Computed values

With r²SCAN+rVV10, we obtain for ZrO$_{2}$ in the tetragonal P42/nmc structure with Yb replacing 6.25% of the cations, charge-balanced by vacancies on 1.56% of the O sites (no applied stress, one SQS realization with cell contents Zr$_{30}$Yb$_{2}$O$_{63}$) a mean Z* of Yb of 3.96 e, a mean Z* of Zr of 5.42 e and a mean Z* of O of -2.71 e.
Calculations on vacancy-compensated Yb-doped Pca2₁ Hf$_{0.5}$Zr$_{0.5}$O$_{2}$, Yb on 6.25% of cation sites and vacancies on 1.56% of O sites (no applied stress, one SQS realization with cell contents Hf$_{15}$Zr$_{15}$Yb$_{2}$O$_{63}$) with r²SCAN+rVV10 yield a mean Z* of Yb of 3.88 e, a mean Z* of Hf of 5.21 e, a mean Z* of Zr of 5.29 e and a mean Z* of O of -2.63 e.
Calculations on Yb-doped m-HfO$_{2}$ (P21/c), 18.8 cat% Yb, with 4.69% compensating O vacancies (no applied stress, one SQS realization with cell contents Hf$_{26}$Yb$_{6}$O$_{61}$) with r²SCAN+rVV10 yield a mean Z* of Yb of 3.81 e, a mean Z* of Hf of 5.03 e and a mean Z* of O of -2.52 e.